First-principles data

3C-SiC, substitutional aluminum impurity at the silicon site (Al_Si), growth conditions chosen to minimise the dopant's formation energy, chemical potentials of -0.38 eV (Al) and -0.59 eV (Si) referenced to the elements by r2SCAN with HSE06 band edges + a hydrogenic model with r2SCAN's band mass (remark: not checked against measurements) -> formation energy E_f of the defect with charge 0 for a Fermi level at the top of the valence band 2.06 eV
wurtzite AlN with Hf on 6.25% of the cation sites and compensating vacancies on 2.08% of the cation sites, (0001) film at 0% biaxial strain, one quasi-random Al44Hf3N48 cell by r2SCAN+rVV10 -> cell volume normalised by the number of cation sites 21.30 Å^3, c/a ratio 1.591, ⟨u⟩ 0.3855, mean biaxial stress (tension positive) 0.0 GPa
α-quartz SiO2(0001) with 9.7 geminal silanols per nm², etch step (*O)SiF3 + H2S(g) → *OH + SiF3(SH)(g) (H2S breaking the last Si-O back bond; once the site has reacted with 1 HF), 1.44 nm² cell by rev-vdW-DF2//r2SCAN+rVV10 (remark: r2SCAN+rVV10 missed its lab check on barriers) -> activation energy from the adsorbed state 1.82 eV, energy of the transition state with respect to the infinitely separated reactants 1.41 eV, activation energy of the reverse reaction starting from the adsorbed products 1.25 eV
Σ31 (651)[-111] symmetric tilt grain boundary in fcc Al by r2SCAN meta-GGA (remark: not checked against measurements) -> W_sep (work of separation) 1.69 J/m^2
vacuum-separated ZrO₂ (010) slab containing 6 cation planes and constructed from the non-centrosymmetric orthorhombic structure (space group Pca2_1), polar axis ∥ c, double-sided NH₃ adsorption at 1 per 27 Å² per face by r2SCAN+rVV10 (remark: not checked against measurements) -> interlayer relaxation between cation layers 1 and 2 relative to the bulk (numbered from the surface, averaged over both faces) -3.2 %, interlayer relaxation between cation layers 2 and 3 relative to the bulk (numbered from the surface, averaged over both faces) 0.3 %, interlayer relaxation between cation layers 3 and 4 relative to the bulk (numbered from the surface, averaged over both faces) -0.8 %
single gas-phase pair of neutral S and Cu atoms, lowest-lying state found, measured from the free-atom dissociation limit by scalar-relativistic PBE0 (remark: not checked against measurements) -> E_int at R = 1.8 Å -2.258 eV
ZnS [F4̄3m, No. 216], perfect dislocation of 60° character, b = 1/2⟨110⟩, ξ ∥ ⟨110⟩, (111) glide plane, most favourable core geometry identified, periodic array of dipoles with cores spaced 18 Å by HSE06 on r2SCAN geometries (remark: not checked against measurements; a split core, whose energy depends on the cell) -> E/L (core + elastic), S/Zn core average 0.944 eV/Å
melt-quenched amorphous InGaZnO₄ (quench rate 270 K/ps), In atom (neighbours O at 2.13, 2.13, 2.14, 2.16, 2.30 and 2.42 Å; nearest metal Zn at 3.01 Å), sample 4, generated by quenching, no defect introduced by r2SCAN ΔSCF (remark: not checked against measurements; a learned potential made the glass) -> ΔBE(In 3d) relative to the In mean in the defect-free film 0.00 eV
gaseous SnH3Ph, name: trihydrido(phenyl)tin by ωB97M-V//ωB97X-D3(BJ) -> C(2p) character of the hole left by vertical ionisation 94 %, RMS radius of the vertically ionized orbital 2.0 Å
ion-pair dissociation of gaseous Rh(NH₂) into Rh⁺ and NH₂⁻ by electron impact by B2GP-PLYP-D3(BJ)//ωB97X-D3(BJ) (remark: not checked against measurements; an atom's spin-orbit lowering may be too small) -> thermochemical onset at 0 K 9.24 eV
tetragonal (P42/nmc) Hf0.5Zr0.5O2 with Sr on 3.12% of the cation sites and compensating vacancies on 1.56% of the O sites, clamped to the polar phase's (111) plane at +3% biaxial strain, in its own lowest orientation, one quasi-random Zr16Hf15SrO63 cell by r2SCAN+rVV10 (remark: the tetragonal cell is distorted, and is tetragonal only on average) -> effective coordination number of O 3.2, mean bond length around O 2.140 Å
amorphous In-Zn oxide (In:Zn = 1:3), In atom (bonded to 5 O; to 6 O without the defect; 2.46 Å from the defect) at an O vacancy holding one H (charge -1; as H on metal; the missing O was bonded to 1 In and 3 Zn; nearest metals Zn at 2.0 Å, Zn at 2.1 Å, Zn at 2.4 Å, In at 2.5 Å and Zn at 3.1 Å) by r2SCAN meta-GGA (remark: not checked against measurements; a learned potential made the glass; it may ionize in a larger cell; metals trap two of the electrons, and in HSE06 such forms are almost never as stable as charge +1; includes a lasting rearrangement of the glass; without the cell's charged background, about 0.2 eV higher per unit of positive charge; with the core hole its sign may differ) -> initial-state In 1s core-level binding energy shift relative to the In average in the defect-free film 0.74 eV, ΔE_B(In 1s, initial state) with respect to the same site in the defect-free cell 0.41 eV
gas-phase silyl group transfer between SiH₂Cl₂ and Si₂H₆ producing SiH₃SiHCl₂ and SiH₄ by transition-state theory with Eckart tunneling on CCSD(T)//ωB97X-D3(BJ) (remark: not checked against measurements) -> log10(k_∞/cm³ molecule⁻¹ s⁻¹) at 100 °C -51.8, log10(k_∞/cm³ molecule⁻¹ s⁻¹) at 200 °C -43.9, log10(k_∞/cm³ molecule⁻¹ s⁻¹) at 300 °C -38.8, log10(k_∞/cm³ molecule⁻¹ s⁻¹) at 400 °C -35.1
OH-terminated amorphous TiO₂ (4.1 OH nm⁻²), reaction O-H* + MoO2Cl2 → O-MoO2Cl* + HCl at a full inhibitor layer of butylphosphonic acid (bound by BuPO3H2 + OH* → PC4H10O3* + H2O; 3.4 per nm²), at a gas pressure of 10 Pa, in a 1.46 nm² simulation cell by transition-state theory on r2SCAN+rVV10 (remark: not checked against measurements; a higher saddle may lie on the way; an unconfirmed saddle; one patch of a glass that a learned potential made; the separated products may be too high; with estimated vibrations) -> log10 of net reaction events per site per second at 250 °C, disregarding competing reactions -22.1, log10 of net reaction events per site per second at 400 °C, disregarding competing reactions -17.4, log10 of net reaction events per site per second at 550 °C, disregarding competing reactions -14.3
dissociation step AlH(N(CH₃)₃)(ad) → AlH(ad) + N(CH₃)₃(ad) on the Pt(111) slab by harmonic transition-state theory on RPBE//rev-vdW-DF2 -> log10 of the reverse rate coefficient in s⁻¹ per surface site at 300 °C, for unit coverages of the reacting species 11.4
gas-phase dissociative ionization e⁻ + TaCl5(py) → TaCl4(py)⁺ + Cl + 2 e⁻, py: pyridine by r2SCAN-D4//ωB97X-D3(BJ) (remark: not checked against measurements) -> thermochemical onset at 0 K 10.15 eV
the gas-phase dissociative electron attachment e⁻ + SiPh(OMe)2 → SiPh(OMe) + OCH3⁻ by ωB97M-V//ωB97X-D3(BJ) (remark: not checked against measurements) -> thermochemical onset at 0 K 1.58 eV
vapor-phase ligand metathesis of RhCl₃ with Zn(C₂H₅)₂ giving Rh(C₂H₅)Cl₂ and Zn(C₂H₅)Cl by PBE0-D3(BJ)//ωB97X-D3(BJ) (remark: not checked against measurements; a ground state's spin is unsure) -> enthalpy of reaction at 298 K -189.1 kJ mol⁻¹
Zn-Ge co-doped wurtzite AlN with 8.33% Zn and 8.33% Ge on the cation sites, stress-free, Al₄₀Zn₄Ge₄N₄₈ SQS supercell, one configuration by DFT-LDA (remark: the same calculation in r2SCAN+rVV10 missed its lab check) -> optical dielectric constant normal to the c-axis 4.71, ε_∞,∥ 4.96
cleavage of the Ge–Si bond by aqueous F⁻ in the Ge(SiH₃)F₂-SiH₃ cluster model of SiGe, 3 extra explicit H2O, [etchant] = 1 M, associative pathway by LC-ωPBE-D3(BJ)/SMD//B3LYP-D4 (remark: this method missed its lab check; in ωB97M-V/SMD it lies below a neighboring minimum, so is no barrier from that side) -> G_rel of the 4th TS (H transfer, 25 °C, zero at separated reactants) 139.4 kJ mol⁻¹
elementary step W(CH₃)₃(CH)* + * → W(CH₃)₃* + CH* on W(110) by harmonic transition-state theory on r2SCAN+rVV10//rev-vdW-DF2 (remark: the same calculation in rev-vdW-DF2 missed its lab check on barriers) -> log10 k_fwd (s⁻¹) at 200 °C 5.9, log10 k_fwd (s⁻¹) at 300 °C 7.1, log10 k_fwd (s⁻¹) at 400 °C 7.8, log10 of the reverse rate coefficient in s⁻¹ per surface site at 300 °C, for unit coverages of the reacting species 4.3
hydrogenated amorphous silicon carbonitride (SiCN:H) with 39% H (modelled as Si36N22C28H54), one triplet O2 molecule, at one cell's bottleneck, centred 2.04 Å from the nearest atom of the undisturbed glass, closest contact O to H 2.20 Å by r2SCAN on r2SCAN+rVV10 geometries (remark: not checked against measurements; the glass is a bond-switching model; the search can miss sites where the gas takes an electron or reacts) -> permeation activation energy E_P (maximum along the most favorable pathway through the glass, measured from the free gas) 0.42 eV, E_TS − E_min for diffusion (TS: highest point of the easiest path through the glass, min: lowest-energy site) 0.44 eV
breakdown of CNH already adsorbed on Co/Si-terminated CoSi₂(110) into NH* and adsorbed C by RPBE//rev-vdW-DF2 -> energy barrier for the surface reaction from the adsorbed initial state 1.45 eV
H/Si(110) surface, H-covered everywhere but the reaction site, reaction SiH2Cl2(g) → SiH2Cl* + Cl* (dissociative adsorption) at two bonded surface atoms (bare Ge and bare Ge), surface supercell of 1.25 nm² by transition-state theory on HSE06-D3(BJ)//r2SCAN+rVV10 with a ωB97M-V cluster correction (remark: r2SCAN+rVV10 missed its lab check on barriers) -> log10 of the rate constant in s⁻¹ from the adsorbed state at 800 °C 9.4, log10 of the rate constant in s⁻¹ from the adsorbed state at 1000 °C 9.8
reaction Rh(Me-amd)(CO)2* + O* → Rh(CO)2* + CH3NC(CH3)(O)NCH3* on Rh(111), Me-amd: N,N'-dimethylacetamidinate by harmonic transition-state theory on RPBE//rev-vdW-DF2 (remark: only an estimate, as no saddle converged) -> common logarithm of the rate constant of the forward reaction in s⁻¹ per site, at 200 °C and unit coverages -6.5, common logarithm of the rate constant of the forward reaction in s⁻¹ per site, at 300 °C and unit coverages -3.2, common logarithm of the rate constant of the forward reaction in s⁻¹ per site, at 400 °C and unit coverages -0.9, log10 of the reverse rate coefficient in s⁻¹ per surface site at 300 °C, for unit coverages of the reacting species 7.2
the gas-phase dissociative electron attachment e⁻ + FeF3 → FeF2 + F⁻ by B2GP-PLYP-D3(BJ)//ωB97X-D3(BJ) (remark: not checked against measurements) -> thermochemical onset at 0 K 0.01 eV
clean (0001) facet of Ru, reaction Hf(NO3)4 → HfN4O12* (with its ring open) at a full inhibitor layer of butanethiol (bound by BuSH → C4H9S* + ½ H2; 5.7 per nm²), supercell area of 1.57 nm² by r2SCAN+rVV10 (remark: not checked against measurements; an unconfirmed saddle; the adsorbed precursor is ionized, so this holds only at about one per cell; the inhibitors move aside, over an unknown barrier) -> activation barrier from the adsorbed state 2.38 eV
In-Ga-Zn oxide (amorphous, 2:1:1 metal atomic ratio), O atom (of a hydroxyl; neighbours Ga at 1.89 Å (which has 4 O), Zn at 2.04 Å (5 O); H at 1.005 Å; 1.0 Å from the defect) at interstitial H (charge +1; as a hydroxyl; nearest metals Zn at 2.3 Å, Ga at 2.4 Å, Zn at 2.9 Å, Zn at 3.0 Å and In at 3.0 Å) by r2SCAN ΔSCF (remark: a learned potential made the glass; the structure isn't a minimum in HSE06; without the cell's charged background, about 0.2 eV higher per unit of positive charge) -> ΔBE(O 1s) relative to the O mean in the defect-free film 1.25 eV
In-Ga-Zn oxide (amorphous, 1:3:6 metal atomic ratio), Zn atom (neighbours O at 1.91, 1.94 and 1.95 Å; nearest metal Ga at 3.03 Å; 2.52 Å from the defect) at an O vacancy holding one H (charge 0; as H on metal; the missing O was bonded to 1 In and 2 Zn; nearest metals Zn at 1.8 Å, In at 2.2 Å, Zn at 2.5 Å, Zn at 2.8 Å and Zn at 3.0 Å) by r2SCAN meta-GGA (remark: a learned potential made the glass; it may ionize in a larger cell; this form is never the stable one in HSE06) -> s-like net spin within the atom's PAW radius 0.027 electrons, n_p↑ − n_p↓ within the atomic PAW sphere 0.026 electrons, l = 2 spin population in the atom's PAW augmentation sphere 0.008 electrons
bare NiAl(110) surface, Ti atom (bonded to 4 O, and to Ni of the surface) of intact adsorbed Ti(OMe)4, adsorbate coverage of 1.08 per nm² by RPBE ΔSCF on r2SCAN+rVV10 geometries (remark: not checked against measurements; less sure for a transition metal in a compound) -> core-level Ti 2p3/2 binding-energy shift (relative to Ti bonded to 4 O in gaseous Ti(OMe)4, after adding the adsorbate-free surface's work function) -2.32 eV
single missing O atom in a stack of amorphous HfO₂ between two Pt(111) electrodes, interface 1, 2.1 Å from the electrode's outermost plane, site bonded to 2 Hf and 1 Pt, 9.9×10¹³ /cm² by LAK (remark: one site in one model; includes a wider rearrangement of the stack; run without spin; only its sign was checked against measurements) -> change in electron barrier height, ΔΦ_B,n (positive = higher EWF) -0.29 eV
isolated Sr atom on suspended pristine single-layer h-BN, at its adsorption site by r2SCAN+rVV10 (remark: this method missed its lab check) -> out-of-plane distance from the center plane of the sheet 3.48 Å